DFT results

## vacancy-compensated Nd-doped Pca2₁ ZrO2, Nd on 6.25% of cation sites and vacancies on 1.56% of O sites, stress-free, one quasi-random Zr30Nd2O63 cell, single domain, axis 1 the long one and 3 along the polarization as counted from fluorite
r²SCAN+rVV10 results
remark: not checked against measurements
piezoelectric constant e33: -1.73 C/m2
piezoelectric constant e31: -1.54 C/m2
piezoelectric constant e32: -1.93 C/m2
piezoelectric constant e15: -0.24 C/m2
piezoelectric constant e24: 0.70 C/m2